Computed values

crystal; symmetry; case; theory; remark; result; measured
ZrTa2C2(011) slab; Immm; -; DFT-r2SCAN; -; surface energy 2.73 J/m2; -
alpha-AlAsO4; -; -; DFT-r2SCAN; -; formation energy -2.17 eV/atom; formation enthalpy = -1431.1 kJ/mol (298.15 K)
jacobsite (MnFe2O4); -; (100) face; r2SCAN+U; -; "adsorption energy of H2O on a metal or metalloid ion -1.22 eV; adsorption energy of NH3 on a metal or metalloid ion -1.20 eV; adsorption energy of H2O on a metal or metalloid ion less that of NH3 -0.02 eV"; -
MgFeGaO4; Imma; (110) surface; r2SCAN+U; may be polar; surface energy 1.51 J/m2; -
Cu2CdSnTe2S2; C2; -; DFT-HSE06; -; "calculated least direct gap 0.87 eV; calculated band gap with spin-orbit coupling 0.77 eV"; -
SrRh2O4; Fd-3m; -; DFT-r2SCAN; -; magnetic moment 0.00 μB/atom; -
RaTiO3; R3m; -; DFT-HSE06; -; calculated band gap 4.27 eV; -
Mg6AgGa3(010) slab; P2_1/m; -; DFT-r2SCAN; on (010), next to Ga and Mg; energy of H2's fragments side by side in r2SCAN -0.15 eV; -